First-principles data

When Ga3MgCa (I-4m2, tetragonal) is calculated with DFT-PBEsol, the lowest zone-center optical phonon frequency (negative if imaginary) is 88.90 cm^-1, the 300 K lattice-scattering resistivity in the basal plane is 13.03 μΩ cm, the phonon-limited resistivity along the c axis at room temperature is 23.82 μΩ cm, the λe-ph is 0.299 and the electron mean free path at room temperature is 13.35 nm.
When HfZr2Pd (P4/mmm) is calculated with DFT-r2SCAN, the mean atomic volume is 20.4 Å³/atom.